Computed values

CdSn4Se5 [I4/m], +1.5% biaxial strain in the (001) plane / PBEsol / cell length a: 9.434 angstrom / cell length c: 5.886 angstrom / density ρ: 6.226 g/cm3 / mean NN distance: 2.902 angstrom / minimum distance from Sn to its nearest neighbors: 2.937 angstrom / longest Sn–X distance (X = first-shell neighbor): 3.152 angstrom
Fe2 Ni3 Pd3 [#47] / r2SCAN / atomic volume: 12.7 A^3/atom